Computed values

We ran DFT (r2SCAN) on Cu₈Co (space group I4/mmm, no. 139) and found that its volume is 11 Å³ per atom.